An In atom (neighbours O at 2.09, 2.10, 2.12, 2.13 and 2.22 Å; nearest metal Zn at 2.91 Å; 5.07 Å from the defect) at an O vacancy holding one H (charge 0; as H on metal; the missing O was bonded to 1 Ga and 2 Zn; nearest metals Ga at 1.9 Å, Zn at 1.9 Å, Zn at 2.2 Å, Zn at 3.4 Å and Ga at 3.8 Å) in amorphous InGaZnO4 (a-InGaZnO4) was studied in DFT (r2SCAN) (remark: not checked against measurements; a learned potential made the glass; it may ionize in a larger cell; this method's Ga and In couplings were 30 to 70% too small in two measured radicals; the isotropic part lacks core polarization; this form is never the stable one in HSE06), where its isotropic hyperfine parameter a for In-115 equals 240 MHz, its principal ¹¹⁵In hyperfine coupling constant of least magnitude equals 237 MHz, its ¹¹⁵In hyperfine coupling tensor principal component (intermediate in magnitude) equals 237 MHz and its principal value of A(¹¹⁵In) with the largest magnitude equals 247 MHz.